DFT results

Al1 In2 N2 Sb1 (#156) | PBE+D3(BJ) (remark: doubtful) | near-Fermi-level density of states (DOS, window half-width ≈ 0.2 eV) 0.244 states/eV per atom
Co3NiSi8 (R-3m), -1% biaxial strain in the (10-10) plane | PBE | average volume per atom 12.8 Å³ per atom
Al2 Ga3 In1 N6 (#8) | PET-OMat-S (machine-learned potential) | average volume per atom 12.0 Å³ per atom
Au1 Cs1 O2 (#63) | HSE06@PBE | calculated E$_g$ (direct) 3.709 eV